Simulation summary

According to GGA-PBEsol, the vanadium thallium fluoride VTl₂F₄ (I4/mmm, no. 139) (-2% (110) biaxial strain) has a net magnetization of 0.40 Bohr magnetons per atom.
At the r²SCAN level, CuFeCoSnGe (Pmma) (spins up-down-up-down) shows a net magnetization of 0.00 Bohr magnetons per atom.